First-principles data

Crystal  Space group  Theory  Volume [A^3/atom]
FeZr23N12  Pmm2  r²SCAN  16